A (10-1) slab of Ag3AuCd (P2_1/m, no. 11) was studied in r2SCAN, where its specific surface energy equals 0.95 J/m^2.
Within r2SCAN, a (304) slab of Ta2NbRh3 (Pmma, no. 51) is found to have a specific surface energy of 2.60 J/m^2.
Within r2SCAN+U, a (001) slab of Fe8VO4(PO4)7 (P1, no. 1) is found to have a specific surface energy of 0.62 J/m^2.
Within r2SCAN, the (01-18) surface of Zr5C3As2 (R-3m) is found to have a specific surface energy of 1.78 J/m^2.
Within LDA, a (021) slab of Y2Ir3Si5 (Ibam, no. 72) is found to have a specific surface energy of 1.95 J/m^2.
A (10-10) slab of MoNi15Si24 (P3m1, no. 156) (ISPIN = 1) was studied in r2SCAN, where its specific surface energy equals 1.50 J/m^2.
A (310) slab of tetragonal Nb5Ge3 was studied in r2SCAN+rVV10, where its specific surface energy equals 2.47 J/m^2.
Within r2SCAN+rVV10, a (100) slab of Ag3Al5 (Cm, no. 8) is found to have a specific surface energy of 1.11 J/m^2.